{"formula": "tetragonal MgCdSi2P4", "sg": "I-4", "case": "-2.4% (001) biaxial strain", "xc": "r2SCAN", "remark": "without LO-TO splitting", "highest zone-center phonon [cm-1]": 487}
{"formula": "ZnRuGa", "sg": "Pmmm", "xc": "LDA", "remark": "without LO-TO splitting", "highest zone-center phonon [cm-1]": 315}